Computed values

Crystal, Space group, Case, Method, Result, experiment
quartz (silica), P3_121, under biaxial strain of -1% in the (0001) plane, PBE, conduction-band effective mass 0.50 m0, "SiO2 (amorphous): electron mass = 0.5 m_e (film, tunnelling effective mass, thermally grown thin oxide, Fowler-Nordheim tunnelling)"
In2GaP3, P3m1, -, GFN1-xTB (tight binding), G_H 29.59 GPa; VRH-averaged elastic modulus E 77.83 GPa; c11 111.5 GPa; c12 49.00 GPa; c13 45.63 GPa; c33 129.3 GPa, -